## a-In₃₅.₈Si₃.₅O₆₀.₇
r²SCAN results
remark: a learned potential made the glass
ε(0): 15.719

## amorphous Ti36Si34Nb30 oxide
r²SCAN results
remark: a learned potential made the glass
ε(0): 13.399

## amorphous indium-silicon-tellurium (20 at.% In, 29 at.% Si and 51 at.% Te)
r²SCAN results
remark: a learned potential made the glass
ε(0): 16.536

## amorphous germanium-sulfur (41 at.% Ge and 59 at.% S)
r²SCAN results
remark: a learned potential made the glass
ε(0): 11.302

## a-Si₃₃.₁Mg₈.₈O₂₄.₄N₃₃.₇
r²SCAN results
remark: a learned potential made the glass
ε(0): 7.844

## amorphous Al₀.₃₈Si₀.₂₈Sr₀.₂Hf₀.₁₄O₁.₁₃N₀.₃₂
r²SCAN results
remark: a learned potential made the glass
ε(0): 10.623

## a-Si₂₄.₃B₁₀.₉O₆₄.₉
r²SCAN results
remark: a learned potential made the glass
ε(0): 3.659

## amorphous Zn41In28Sn24W7 oxide
r²SCAN results
remark: a learned potential made the glass
ε(0): 17.187

## a-Si₂₆.₇Ca₉.₈Al₄.₅O₃₇.₂N₂₁.₈
r²SCAN results
remark: a learned potential made the glass
ε(0): 8.552

## a-Si₃₅.₂Ca₆.₇O₂₀.₃N₃₇.₈
r²SCAN results
remark: a learned potential made the glass
ε(0): 7.929

## a-La₃₁.₆Al₅.₁Hf₂.₈O₆₀.₆
r²SCAN results
remark: a learned potential made the glass
ε(0): 24.582

## a-Al₃₅.₁Sc₈.₈O₃₆.₄N₁₉.₆
r²SCAN results
remark: a learned potential made the glass
ε(0): 10.850